Computed values

formula	symmetry	theory	wavelength of the reflectance dip [nm]	reflectivity at the dip wavelength [%]
NbGe	P213	DFT-r2SCAN	420	43
ZnNiCo2N	P4/mmm, no. 123	DFT-r2SCAN	430	36
Y3LaCa4Se8	R-3m, no. 166	r2SCAN+rVV10	550	7
SnNi4Lu	F-43m, no. 216	DFT-r2SCAN	400	44